Calculated properties

Formula	Space group	System	Method	Theoretical bandgap energy [eV]
GaAl₂P₂Sb(100)	I4̄m2	8.0 Å slab	hybrid DFT (HSE06)	1.29
IrPt₈(001)	I4/mmm	7.8 Å slab	DFT (r2SCAN)	0.00